| compound | symmetry | theory | remark | result |
|---|---|---|---|---|
| Ge2Te3 | No. 5 | HSE06+D3 | - | calculated direct band gap 1.38 eV; volumetric mass density 5.60 g cm⁻³; energy relative to competing phases 67 meV atom⁻¹ |
| Cd2K2O7Si2 | No. 20 | PBE0 | - | net spin moment 0.00 μB per atom |
| barium metatantalate (120) surface | No. 55 | DFT (r2SCAN) | - | specific surface energy 0.98 J m⁻² |
| Sc10Tl3Sb3 | P-62m | DFT (r2SCAN) | - | B_0 77 GPa |
| KO6SbW | No. 46 | DFT (r2SCAN) | - | B_0 99 GPa |
| As2In2Sr | No. 10 | DFT (r2SCAN) | - | volume 28.3 Å^3/atom |
| B2Gd3Ir7 | No. 166 | DFT (r2SCAN) | - | B_0 220 GPa |
| CrNa2O4Rb | No. 11 | r2SCAN+U | - | lowest optical phonon frequency ω_opt(Γ) 49 1/cm |
| Hf2N4Zr | No. 62 | DFT (r2SCAN) | - | B_0 239 GPa |
| Mg2Na3S6Sb | No. 12 | hybrid DFT (HSE06) | - | calculated energy gap 2.11 eV |
| Mo2SBr2 | Cmcm | strained cells' stresses (r2SCAN+rVV10) | - | P-wave modulus M as provided to AMSET 54 GPa |
| Cd2CuO8P2 | No. 2 | r2SCAN+U | - | largest local moment 0.70 Bohr magnetons; μ_0M_s 0.00 T; lowest energy among non-FM spin configurations, referenced to FM -1 meV per magnetic atom |
| CuGeF6 | P-1 | DFT (r2SCAN) | - | E_form -2.34 eV per atom |
| In3RbS5 | No. 10 | r2SCAN+rVV10 | - | shear modulus G 20 GPa; Young's modulus 52 GPa |
| Mn5Fe4O12 | P-1 | r2SCAN+U | without scattering by spins | κ_L along a at 300 K (BTE, r2SCAN+U) 12.35 W/(m K); lattice thermal conductivity along the b axis at 300 K (BTE, r2SCAN+U) 11.27 W/(m K); c-axis lattice thermal conductivity at 300 K from the Boltzmann transport equation with r2SCAN+U 12.43 W/(m K); lattice thermal conductivity along the most conductive direction at 300 K (BTE, r2SCAN+U) 12.95 W/(m K); average lattice thermal conductivity of the isotopically pure crystal at 300 K (BTE, r2SCAN+U) 11.94 W/(m K) |
| AgSSb | No. 62 | r2SCAN+rVV10 | - | volume 26.6 Å^3/atom |